DFT results

Q: What does PET-OMat-S (machine-learned potential) give for InAlN2 in P3m1, No. 156 (+2% [0001] uniaxial strain)?
A: The softest optical mode frequency at q = 0 (negative if unstable) is 145.0 1/cm.